First-principles data

PBEsol predicts that AlGa2N2P (space group Cm) (remark: doubtful: the gap is so narrow that the bands may be inverted) has an average electron effective mass of 0.34 m₀.